crystal; symmetry; system; functional; remark; overall reaction energy per atom removed [eV]
fluorinated (-111)-oriented slab of monoclinic ZrO2 with 18.0 × 10¹⁴ fluorine atoms per cm²; -; reaction Zr* + 4 F* + Zn(C2H5)2(g) → Zr vacancy + ZrF3(C2H5)(g) + ZnF(C2H5)(g) at a top Zr atom (originally bonded to already come out onto the surface, 6.4 Å from its site, and has 6 F), surface: rebuilt, cell area: 1.33 nm²; RPBE//r²SCAN+rVV10; "r2SCAN+rVV10 missed its lab check on which materials etch; the surface has many rebuilt forms, and lower ones may exist; the surface is metastable, as it has a lower form"; 2.04
five-coordinate site of ScF3(100); -; reaction Sc* + 3 F* + 2 Ga(NMe2)3(g) → Sc vacancy + ScF(NMe2)2(g) + 2 GaF(NMe2)2(g) at a top Sc atom (originally bonded to 5 F), 1.62 nm² surface cell; rev-vdW-DF2//r²SCAN+rVV10; "r2SCAN+rVV10 missed its lab check on which materials etch; the vacancy's form may be peculiar to r2SCAN+rVV10"; 6.16
adatom on Co(0001); -; reaction Co* + 2 H(Me2amd)(g) → Co(Me2amd)2(g) + H2(g) (Me2amd = N,N'-dimethylacetamidinate) at the added Co atom (originally bonded to 3 Co), 1.31 nm² surface cell; rev-vdW-DF2//r²SCAN+rVV10; "not checked against measurements; another spin state is close in energy"; 0.49
amorphous Al2O3 with 7.2 F per nm²; -; reaction Al* + 3 F* + 3 HBr(g) → Al vacancy + AlBr3(g) + 3 HF(g) at a top Al atom (originally bonded to 2 O and 2 F), 1.11 nm² cell; RPBE//r²SCAN+rVV10; "r2SCAN+rVV10 missed its lab check on which materials etch; one patch of a glass that a learned potential made; the surface is metastable, as it has a lower form"; 2.34
HfF4(s); C2/c; etch reaction HfF4(s) + 4 CH4(g) → Hf(CH3)4(g) + 4 HF(g); HSE06-D3(BJ)//r²SCAN+rVV10; only r2SCAN+rVV10 has a lab check's verdict; 11.73
ZrF4(s); C2/c; etch reaction ZrF4(s) + NH3(g) → ZrF4(NH3)(g); r²SCAN+rVV10; -; 1.53
five-coordinate site of GaF3(01-12); -; reaction Ga* + 3 F* + 2 Hhfac(g) → Ga vacancy + GaF(hfac)2(g) + 2 HF(g) at a top Ga atom (originally bonded to 5 F), 2.01 nm² surface cell; ωB97M-V//r²SCAN+rVV10; r2SCAN+rVV10 missed its lab check on which materials etch; 3.48
HfF4 surface with (100) orientation; -; reaction Hf* + 4 F* + SiH4(g) → Hf vacancy + HfHF3(g) + SiH3F(g) at a top Hf atom (originally bonded to 6 F), 1.52 nm² surface cell; RPBE//r²SCAN+rVV10; r2SCAN+rVV10 missed its lab check on which materials etch; 1.82
NiCl2 surface with (10-14) orientation; -; reaction Ni* + 2 Cl* + HCOOH(g) → Ni vacancy + NiCl(HCOO)(g) + HCl(g) at a top Ni atom (originally bonded to 5 Cl), 1.44 nm² surface cell; rev-vdW-DF2//r²SCAN+rVV10; r2SCAN+rVV10 missed its lab check on which materials etch; 3.18
MnCl2(s); R-3m; etch reaction MnCl2(s) + 2 CO(g) → MnCl2(CO)2(g); rev-vdW-DF2//r²SCAN+rVV10; "only r2SCAN+rVV10 has a lab check's verdict; another spin state is close in energy"; 1.01
fluorinated β-Ga2O3(010), with 11.6 F per nm²; -; reaction Ga* + 3 F* + 3 Hhfac(g) → Ga vacancy + Ga(hfac)3(g) + 3 HF(g) at a top Ga atom (originally bonded to 3 F and 2 O), 1.37 nm² cell; RPBE//r²SCAN+rVV10; "r2SCAN+rVV10 missed its lab check on which materials etch; the surface is metastable, as it has a lower form"; 1.84
fluorinated (-111)-oriented slab of monoclinic HfO2 with 18.3 × 10¹⁴ fluorine atoms per cm²; -; reaction Hf* + 4 F* + 2 Hacnac(g) → Hf vacancy + HfF2(acnac)2(g) + 2 HF(g) (acnac = 4-iminopent-2-en-2-olate) at a top Hf atom (originally bonded to already come out onto the surface, 6.3 Å from its site, and has 6 F), surface: rebuilt, cell area: 1.31 nm²; HSE06-D3(BJ)//r²SCAN+rVV10; "r2SCAN+rVV10 missed its lab check on which materials etch; the surface has many rebuilt forms, and lower ones may exist; the surface is metastable, as it has a lower form"; 2.38
LaF3(s); P-3c1; etch reaction LaF3(s) + C2H6(g) → LaF2(C2H5)(g) + HF(g); rev-vdW-DF2//r²SCAN+rVV10; only r2SCAN+rVV10 has a lab check's verdict; 6.67
fluorinated bixbyite Y2O3(111), with 3.1 F per nm²; -; reaction Y* + 3 F* + 2 CH4(g) → Y vacancy + YF(CH3)2(g) + 2 HF(g) at a top Y atom (originally bonded to 3 O and 3 F), 1.94 nm² cell; r²SCAN+rVV10; this method missed its lab check on which materials etch; 14.24
a-AlF3; -; reaction Al* + 3 F* + 2 Hacac(g) → Al vacancy + AlF(acac)2(g) + 2 HF(g) at a top Al atom (originally bonded to 5 F), 1.39 nm² surface cell; rev-vdW-DF2//r²SCAN+rVV10; "r2SCAN+rVV10 missed its lab check on which materials etch; one site of one small amorphous model"; 2.82
amorphous AlOF; -; reaction Al* + 3 F* + CO(g) → Al vacancy + AlF3(CO)(g) at a top Al atom (originally bonded to 4 F and 2 O), in a rebuilt form of the surface, 1.39 nm² cell; ωB97M-V//r²SCAN+rVV10; "not checked against measurements; one site of one small amorphous model"; 4.78
fluorinated wurtzite ZnO(10-10), with 11.9 F per nm²; -; reaction Zn* + 2 F* + 2 PEt3(g) → Zn vacancy + ZnF2(PEt3)2(g) at a top Zn atom (originally bonded to 4 F and 1 O), 1.34 nm² cell; rev-vdW-DF2//r²SCAN+rVV10; "not checked against measurements; the surface is metastable, as it has a lower form"; 0.20
fluorinated anatase TiO2(101), with 10.3 F per nm²; -; reaction Ti* + 4 F* + Hhfac(g) → Ti vacancy + TiF3(hfac)(g) + HF(g) at a top Ti atom (originally bonded to 4 O and 2 F), 1.16 nm² cell; rev-vdW-DF2//r²SCAN+rVV10; r2SCAN+rVV10 missed its lab check on which materials etch; 3.12
InF3(s); R-3c; etch reaction InF3(s) + 2 HBr(g) → InFBr2(g) + 2 HF(g); RPBE//r²SCAN+rVV10; only r2SCAN+rVV10 has a lab check's verdict; 0.35
bulk MgCl2; R-3m; etch reaction MgCl2(s) + 2 Hacac(g) → Mg(acac)2(g) + 2 HCl(g); rev-vdW-DF2//r²SCAN+rVV10; only r2SCAN+rVV10 has a lab check's verdict; 1.35
fluorinated rutile SnO2(110), with 9.3 F per nm²; -; reaction Sn* + 4 F* + CH3OH(g) → Sn vacancy + SnF3(OCH3)(g) + HF(g) at a top Sn atom (originally bonded to 5 O and 1 F), 1.29 nm² cell; RPBE//r²SCAN+rVV10; "r2SCAN+rVV10 missed its lab check on which materials etch; its electronic state is in doubt; sensitive to the slab's thickness"; 2.93
ZnF2(s); P42/mnm; etch reaction ZnF2(s) + PMe3(g) → ZnF2(PMe3)(g); ωB97M-V//r²SCAN+rVV10; only r2SCAN+rVV10 has a lab check's verdict; 1.73
In2O3(s); Ia-3; etch reaction 1/2 In2O3(s) + 3 HCl(g) + 2 N2H4(g) → InCl3(N2H4)2(g) + 1.5 H2O(g); RPBE//r²SCAN+rVV10; only r2SCAN+rVV10 has a lab check's verdict; -2.78
CuO(s); P21/c; etch reaction CuO(s) + 2 Hacac(g) → Cu(acac)2(g) + H2O(g); r²SCAN+rVV10; r2SCAN+rVV10 distorts this crystal's cell; 0.19